Simulation summary

When Ag2Pd5 in C2/c is calculated with rev-vdW-DF2, the calculated energy band gap is 0.0 eV.
When Hg2MgSSe2 in Cmc21 is calculated with PET-OMAD-S (machine-learned potential) (remark: without LO-TO splitting), the highest optical phonon frequency at Γ is 344 1/cm.
When AgAuMgSr in R3m is calculated with DFT-r2SCAN, the ΔH_f is -0.5 eV/atom.
When La3BaS4 in Cmmm is calculated with DFT-r2SCAN, the mean density of states in a window of roughly ±0.4 eV centred on E_F is 0.453 states/eV per atom.
When NiAs-type CuSn is calculated with DFT-PBEsol, the mean density of states in a window of roughly ±0.4 eV centred on E_F is 0.314 states/eV per atom.
We ran DFT-r2SCAN on a Sc-on-Ti substitution (Sc_Ti) in Ga6Ti in P63/mmc (1 out of 6) and found that its a-axis length is 5.554 Å, its c lattice constant is 8.980 Å, its average bond length at the dopant site (12 nearest neighbors) is 2.796 Å and its relative change in volume per atom is 1.153 %.
When a neutral Si-on-Br antisite defect (Si_Br) in a sheet of Ac2SiBr2 (cell size N_atoms = 35) is calculated with DFT-r2SCAN (remark: doubtful: the moment doesn't fit the electron count, so bands are partly filled on this k-mesh), the total spin moment m_s of the cell is 1.5 Bohr magnetons and the highest spin moment of any atom is 0.044 Bohr magnetons.
When the (100) surface of Ca6GaAl in I4/mmm (5.2 Å film) is calculated with HISS (remark: doubtful), the mean density of states in a window of roughly ±0.2 eV centred on E_F is 0.631 states/eV per atom.
We ran DFT-r2SCAN on a neutral vacant Cr site (Va_Cr) (site 1 of 2) in Cr2YSrO8 in I-4m2 (cell size N_atoms = 36) and found that its mean density of states in a window of roughly ±0.4 eV centred on E_F is 0.112 states/eV per atom, its spin polarization near E_F is -34.53 %, its total spin moment m_s of the cell is 1 Bohr magnetons and its highest spin moment of any atom is 0.662 Bohr magnetons.
When a (100)-oriented surface of D022 Al3V (d_slab = 3.7 Å) is calculated with DFT (LDA), the net magnetization is 0.4 μB/atom.
When HgB24P10As10Sb5 in C2 is calculated with DFT-r2SCAN (remark: doubtful: the moment doesn't fit the electron count, so bands are partly filled on this k-mesh), the highest spin moment of any atom is 0.044 Bohr magnetons.
When a neutral In-on-Sc antisite defect (In_Sc) (next to 2 In and 10 Sc) in InSc7 in Fm-3m (cell size N_atoms = 32) is calculated with DFT-r2SCAN, the mean density of states in a window of roughly ±0.4 eV centred on E_F is 1.380 states/eV per atom.
We ran BEEF-vdW on LaPdSi in Fdd2 and found that its mean density of states in a window of roughly ±0.4 eV centred on E_F is 0.666 states/eV per atom.
When a neutral Cu interstitial (Cu_i) in AlIn5As4Sb2 in P1 (24-atom simulation cell, with respect to the elemental phases) is calculated with optB88-vdW (remark: doubtful: it includes the strain energy of another functional's geometry), the formation enthalpy is 1.8 eV.
When Ni3N in P6322 is calculated with PBEsol+DMFT, the long-time d-shell moment in the paramagnet (maximum over sites) is 0.095 Bohr magnetons and the maximum equal-time d-shell moment is 1.073 Bohr magnetons.
We ran DFT-PBEsol on SrHfSb2 in R-3m and found that its mean density of states in a window of roughly ±0.4 eV centred on E_F is 0.259 states/eV per atom.
When Al8Mo3 in C2/m is calculated with DFT-PBEsol, the mean density of states in a window of roughly ±0.4 eV centred on E_F is 0.200 states/eV per atom.
When ordered Ni4Zn2.5Hg0.5Ge in Cmmm is calculated with DFT-PBEsol, the optical reflectivity at a wavelength of 589 nm is 51.10 %, the RI at 589 nm is 2.154, the imaginary refractive index (589 nm) is 2.769, the RI at 193 nm is 1.377 and the imaginary refractive index (193 nm) is 2.287.
We ran TPSS on a neutral vacant Co site (Va_Co) in CoHfGe in P4/nmm (24-atom simulation cell, with respect to the elemental phases) (remark: doubtful: it includes the strain energy of another functional's geometry) and found that its formation enthalpy is 1.5 eV.
When the (010) surface of LaYCo2 in Amm2 (4.0 Å film) is calculated with optB86b-vdW, the spin polarization near E_F is -41.40 % and the highest spin moment of any atom is 1.125 Bohr magnetons.
When a neutral W-on-Zn antisite defect (W_Zn) in ZnIr3W2 in P4/mmm (24-atom simulation cell, with respect to the elemental phases) is calculated with PET-OMat-S (machine-learned potential), the formation enthalpy is 0.9 eV.
We ran DFT-PBEsol on a (110)-oriented surface of RuTaZr in I4mm (d_slab = 11.3 Å) and found that its surface formation energy is 2.4 J/m^2.
When a neutral vacant Ir site (Va_Ir) in IrY4Mg3 in P4/mmm (cell size N_atoms = 32) is calculated with DFT-HSE06, the mean density of states in a window of roughly ±0.4 eV centred on E_F is 0.693 states/eV per atom.
When a Zr-on-La substitution (Zr_La) (next to 12 La) in AuLa5 in P4/mmm (1 out of 20) is calculated with revTPSS, the mean density of states in a window of roughly ±0.4 eV centred on E_F is 1.338 states/eV per atom.
When a neutral vacant In site (Va_In) (site 2 of 2) in In3Pd12Sb in P4/mmm (cell size N_atoms = 32) is calculated with r2SCAN+SOC, the mean density of states in a window of roughly ±0.4 eV centred on E_F is 0.694 states/eV per atom.
We ran DFT-HSE06 on a (100)-oriented surface of Au5MgSr in I-4m2 (d_slab = 14.3 Å) and found that its mean density of states in a window of roughly ±0.2 eV centred on E_F is 0.225 states/eV per atom.
We ran vdW-DF2 on a neutral P self-interstitial (P_i) in SrP4 in P21/c (cell size N_atoms = 30) (remark: doubtful: the moment doesn't fit the electron count, so bands are partly filled on this k-mesh) and found that its calculated largest spacing between adjacent energy levels near the Fermi level is 0.446 eV and its calculated occupied-unoccupied gap is 0.000 eV.
We ran DFT-r2SCAN on a Pb-on-Sb substitution (Pb_Sb) in SnAg2SbTe4 in P2/m (1 out of 4) and found that its a-axis length is 7.407 Å, its unit-cell edge length b is 4.314 Å, its c lattice constant is 7.476 Å, its average bond length at the dopant site (6 nearest neighbors) is 3.181 Å and its relative change in volume per atom is 0.349 %.
We ran DFT-HSE06 on a (11-20)-oriented surface of V3TiC2P2 in P3m1 (d_slab = 4.6 Å) and found that its calculated energy band gap is 0.0 eV.
We ran DFT-r2SCAN on a (10-10)-oriented surface of Zn6AgPd2 in P-62m (d_slab = 19.2 Å) and found that its surface formation energy is 1.2 J/m^2.
We ran r2SCAN+D3(BJ)-ATM on ZnLiKTe2 in I-4m2 and found that its calculated energy band gap is 2.1 eV.
When Pb substituting for Pt (next to 4 Co, 4 Ni and 4 Pt) in CoPt2Ni2 in I4mm (1 in 10) is calculated with DFT-r2SCAN, the mean density of states in a window of roughly ±0.4 eV centred on E_F is 0.919 states/eV per atom, the spin polarization near E_F is -62.98 %, the total spin moment m_s of the cell is 20.47 Bohr magnetons and the highest spin moment of any atom is 2.087 Bohr magnetons.